- rhombohedral ZnInGaO4 (R3m), Li_In defect, at the chemical-potential limit giving the lowest formation energy, Δμ(Li) = -2.91 eV, Δμ(In) = -2.98 eV (elemental references): r2SCAN with HSE06 band edges (remark: not checked against measurements) charge-state +1 formation energy (E_F at the VB maximum) 3.59 eV, charge-state -2 formation energy (E_F at the VB maximum) 6.40 eV, energy of defect formation with the Fermi level at the gap centre 3.38 eV
- wurtzite CdSe (P6_3mc), C_Cd defect, at the chemical-potential limit giving the lowest formation energy, Δμ(C) = 0 eV, Δμ(Cd) = -1.45 eV (elemental references): r2SCAN+rVV10 with HSE06 band edges (remark: not checked against measurements) charge-state +2 formation energy (E_F at the VB maximum) 3.19 eV, energy of defect formation with the Fermi level at the gap centre 4.78 eV
- monoclinic ordered Sc0.125Al0.875N (Cm), Ru_Al defect, ordered alloy, Wyckoff position 2a, coordinated by 4 N at an average distance of 1.91 Å, chemical potentials referenced to the elemental phases: HSE06 (remark: a hybrid suits this metal reservoir poorly; not checked against measurements) charge-state -1 formation energy (E_F at the VB maximum) 9.11 eV, charge-state -2 formation energy (E_F at the VB maximum) 13.04 eV, charge-state -3 formation energy (E_F at the VB maximum) 18.36 eV
- tetragonal BaTiO3 (P4mm), P on Ba's site, in the growth that favours it most, with chemical potentials relative to the elements of -0.32 eV for P and -2.96 eV for Ba: r2SCAN with HSE06 band edges (remark: the perfect host is probably unstable at 0 K; not checked against measurements) charge-state +3 formation energy (E_F at the VB maximum) -4.48 eV, charge-state +2 formation energy (E_F at the VB maximum) -1.90 eV, charge-state +1 formation energy (E_F at the VB maximum) -0.46 eV, energy of defect formation with the Fermi level at the gap centre 0.48 eV
- alpha-GeTe, Al_i defect, optimal growth conditions for doping, Al at -1.22 eV on a chemical-potential scale where the pure element is 0: r2SCAN+rVV10 with HSE06 band edges (remark: a lower state may be missing; not checked against measurements) charge-state +3 formation energy (E_F at the VB maximum) 2.07 eV, charge-state +2 formation energy (E_F at the VB maximum) 2.46 eV, charge-state +1 formation energy (E_F at the VB maximum) 2.39 eV, charge-state 0 formation energy (E_F at the VB maximum) 2.78 eV
- ferroelectric LiNbO3, Ti_i defect, optimal growth conditions for doping, Ti at -2.89 eV on a chemical-potential scale where the pure element is 0: r2SCAN with HSE06 band edges (remark: a lower state may be missing; the guest may have taken a host atom's site; not checked against measurements) charge-state +4 formation energy (E_F at the VB maximum) -14.06 eV, energy of defect formation with the Fermi level at the gap centre -4.00 eV
- zinc-blende GeSi (F-43m), Ca on Si's site, with the pure elements as reservoirs: HSE06 (remark: not converged with the cell's size; not checked against measurements) charge-state +1 formation energy (E_F at the VB maximum) 2.41 eV, charge-state 0 formation energy (E_F at the VB maximum) 2.62 eV
- h-BN (P6_3/mmc), Cl_N defect, at the chemical-potential limit giving the lowest formation energy, Δμ(Cl) = -1.56 eV, Δμ(N) = -2.81 eV (elemental references): r2SCAN+rVV10 with HSE06 band edges (remark: not converged with the cell's size; an unsure finite-size correction; not checked against measurements) charge-state +2 formation energy (E_F at the VB maximum) 1.87 eV
- 1T-HfS2, Mg_i defect, optimal growth conditions for doping, Mg at -1.55 eV on a chemical-potential scale where the pure element is 0: r2SCAN+rVV10 with HSE06 band edges + a hydrogenic model with r2SCAN's band mass (remark: a lower state may be missing; not checked against measurements) charge-state +1 formation energy (E_F at the VB maximum) -1.28 eV, charge-state 0 formation energy (E_F at the VB maximum) 0.55 eV
- α-Al2O3 (R-3c), Ar_i defect, optimal growth conditions for doping, Ar at 0 eV on a chemical-potential scale where the pure element is 0: r2SCAN with HSE06 band edges (remark: a lower state may be missing; an unsure finite-size correction; not checked against measurements) charge-state +3 formation energy (E_F at the VB maximum) 5.97 eV
- YAG (Y3Al5O12), Mo_i defect, using elemental reference phases for the atomic chemical potentials: HSE06 (remark: a lower state may be missing; a hybrid suits this metal reservoir poorly; not checked against measurements) charge-state +1 formation energy (E_F at the VB maximum) 4.49 eV, charge-state 0 formation energy (E_F at the VB maximum) 9.73 eV
- CuAu-ordered Ga0.5Al0.5As, In_Ga defect, ordered phase of the alloy, optimal growth conditions for incorporation, chemical potentials of -0.78 eV (In) and -0.9 eV (Ga) relative to their elemental references: r2SCAN with HSE06 band edges (remark: not checked against measurements) charge-state 0 formation energy (E_F at the VB maximum) 0.11 eV, energy of defect formation with the Fermi level at the gap centre 0.11 eV
- orthorhombic Ta3N5 (Cmcm), Mo_Ta defect, Wyckoff position 8f, coordinated by 6 N at 2.09 Å on average, μ_Mo − μ_Mo(element) = -0.08 eV and μ_Ta − μ_Ta(element) = -1.68 eV: r2SCAN with HSE06 band edges (remark: not checked against measurements) charge-state +1 formation energy (E_F at the VB maximum) -0.29 eV, charge-state 0 formation energy (E_F at the VB maximum) 1.48 eV, charge-state -1 formation energy (E_F at the VB maximum) 3.47 eV, charge-state -2 formation energy (E_F at the VB maximum) 5.84 eV, charge-state -3 formation energy (E_F at the VB maximum) 8.15 eV, energy of defect formation with the Fermi level at the gap centre 0.84 eV
- monoclinic ordered Ga0.125Al0.875N (Cm), Cl_N defect, chemically ordered alloy, 4b position with a first shell of 3 Al and 1 Ga at a mean radius of 1.90 Å, growth most favourable to this defect, μ − μ_element = -1.82 eV for Cl and -1.3 eV for N: r2SCAN with HSE06 band edges (remark: not converged with the cell's size; not checked against measurements) charge-state +1 formation energy (E_F at the VB maximum) 2.86 eV, charge-state -1 formation energy (E_F at the VB maximum) 13.12 eV
- B-Nb2O5, Li_i defect, optimal growth conditions for doping, Li at -2.45 eV on a chemical-potential scale where the pure element is 0: r2SCAN with HSE06 band edges (remark: a lower state may be missing; not checked against measurements) charge-state +1 formation energy (E_F at the VB maximum) -3.21 eV, charge-state 0 formation energy (E_F at the VB maximum) 0.68 eV, energy of defect formation with the Fermi level at the gap centre -1.18 eV
- anatase TiO2 (I41/amd), Sb on Ti's site, in the growth that favours it most, with chemical potentials relative to the elements of -0.57 eV for Sb and -6.08 eV for Ti: r2SCAN with HSE06 band edges (remark: not checked against measurements) charge-state +1 formation energy (E_F at the VB maximum) -2.67 eV, energy of defect formation with the Fermi level at the gap centre -0.85 eV
- ferroelectric LiTaO3 (R3c), Na on Ta's site, in the growth that favours it most, with chemical potentials relative to the elements of -2.69 eV for Na and -8.51 eV for Ta: r2SCAN with HSE06 band edges (remark: not checked against measurements) charge-state +4 formation energy (E_F at the VB maximum) 1.64 eV, charge-state +3 formation energy (E_F at the VB maximum) 2.84 eV, charge-state +1 formation energy (E_F at the VB maximum) 6.07 eV, charge-state 0 formation energy (E_F at the VB maximum) 7.42 eV, charge-state -1 formation energy (E_F at the VB maximum) 8.92 eV, charge-state -2 formation energy (E_F at the VB maximum) 10.60 eV
- monoclinic HfO2 (P2_1/c), Mg_i defect, optimal growth conditions for doping, Mg at -0.28 eV on a chemical-potential scale where the pure element is 0: r2SCAN with HSE06 band edges + a polaron self-interaction correction (remark: a lower state may be missing; not checked against measurements) charge-state +1 formation energy (E_F at the VB maximum) -0.76 eV
- diamond-cubic Ge, Li_i defect, optimal growth conditions for doping, Li at -0.6 eV on a chemical-potential scale where the pure element is 0: r2SCAN with HSE06 band edges (remark: an unsure finite-size correction; a lower state may be missing; not checked against measurements) charge-state +1 formation energy (E_F at the VB maximum) 0.25 eV, energy of defect formation with the Fermi level at the gap centre 0.63 eV
- diamond (C), Pt_C defect, using elemental reference phases for the atomic chemical potentials: HSE06 (remark: not converged with the cell's size; a hybrid suits this metal reservoir poorly; not checked against measurements) charge-state -1 formation energy (E_F at the VB maximum) 16.55 eV
- t-Te, Li_i defect, optimal growth conditions for doping, Li at -1.77 eV on a chemical-potential scale where the pure element is 0: r2SCAN+rVV10 with HSE06 band edges (remark: an unsure finite-size correction; a lower state may be missing; not checked against measurements) charge-state +1 formation energy (E_F at the VB maximum) 0.42 eV, charge-state -1 formation energy (E_F at the VB maximum) 2.13 eV, energy of defect formation with the Fermi level at the gap centre 0.72 eV
- α-Ga2O3, Co_i defect, optimal growth conditions for doping, Co at 0 eV on a chemical-potential scale where the pure element is 0: r2SCAN with HSE06 band edges (remark: a lower state may be missing; the defect may not keep this charge in a larger cell; an unsure finite-size correction; not checked against measurements) charge-state +5 formation energy (E_F at the VB maximum) -6.18 eV
- HfSiO4 (I41/amd), La on Si's site, in the growth that favours it most, with chemical potentials relative to the elements of -8.22 eV for La and -7.1 eV for Si: r2SCAN with HSE06 band edges + a polaron self-interaction correction (remark: not converged with the cell's size; not checked against measurements) charge-state 0 formation energy (E_F at the VB maximum) 6.72 eV
- alpha-SnO (P4/nmm), K on Sn's site, in the growth that favours it most, with chemical potentials relative to the elements of -1.5 eV for K and 0 eV for Sn: r2SCAN+rVV10 with HSE06 band edges (remark: an unsure finite-size correction; not converged with the cell's size; not checked against measurements) charge-state -1 formation energy (E_F at the VB maximum) 0.62 eV, energy of defect formation with the Fermi level at the gap centre 0.48 eV